Calculated properties

At the HSE06 on r2SCAN+rVV10 geometries level, In-doped, O-deficient tetragonal Hf0.5Zr0.5O2 (P42/nmc) with In on 18.8% of cation sites and compensating vacancies on 4.69% of O sites (zero stress, one Hf13Zr13In6O61 special quasirandom structure (SQS)) (remark: not checked against measurements; the tetragonal cell is distorted, and is tetragonal only on average; nearer to cubic than to tetragonal) shows a calculated band gap (counting any defect levels) of 4.71 eV.
According to r2SCAN+rVV10, anatase TiO2 co-doped with 1 Y and 1 Sb on Ti sites per 8 formula units (energetically preferred among sampled configurations, mechanically free, P1 structure) (remark: not checked against measurements) has a calculated band gap of 2.60 eV.
At the r2SCAN meta-GGA level, the polar Pca2₁ phase of ZrO2 with 3.12 cat.% Ca and compensating vacancies on 1.56% of O sites ((001)-oriented film at -1% biaxial strain, single Zr31CaO63 special quasirandom structure) (remark: not checked against measurements) shows a calculated band gap (counting any defect levels) of 3.97 eV.
According to HSE06 on r2SCAN+rVV10 geometries, polar orthorhombic Hf0.5Zr0.5O2 (space group 29) with a cation-site Ce fraction of 6.25% ((001) epitaxial film, biaxial strain of +2%, alloy modelled by one Hf15Zr15Ce2O64 SQS, spatially uniform switching via a tetragonal structure) (remark: the tetragonal structure is no minimum here, so the path may pass by others) has a calculated band gap (at the transition state) of 4.10 eV.